Q: What does r²SCAN+rVV10 give for Zn2(SeO3)Cl2 (Pccn)?
A: The volumetric mass density is 3.78 g/cm³, the energy above the lowest-energy combination of other phases is -1 meV atom⁻¹ and the cohesive energy E$_{c}$ is 3.46 eV atom⁻¹.
As measured, it has a density of 3.64 g/cm³ (sophiite, from X-ray cell).

Task: estimate the r²SCAN+rVV10 result for tetragonal BaCd$_{2}$Ge$_{2}$ (I4/mmm).
Answer: volumetric mass density 6.84 g/cm³, energy above the lowest-energy combination of other phases -18 meV atom⁻¹, cohesive energy E$_{c}$ 3.04 eV atom⁻¹ and total density of states (TDOS) at E$_{F}$ 0.17 per eV per atom

Q: What does r²SCAN+rVV10 give for monoclinic Li$_{2}$AgBiSe$_{3}$ (Cc)?
A: The volumetric mass density is 5.82 g/cm³ and the cohesive energy E$_{c}$ is 3.17 eV atom⁻¹.

Task: estimate the r²SCAN+rVV10 result for orthorhombic TlNi$_{2}$S$_{3}$ (Cmcm).
Answer: volumetric mass density 6.04 g/cm³, energy above the lowest-energy combination of other phases 178 meV atom⁻¹, cohesive energy E$_{c}$ 3.88 eV atom⁻¹ and total density of states (TDOS) at E$_{F}$ 0.52 per eV per atom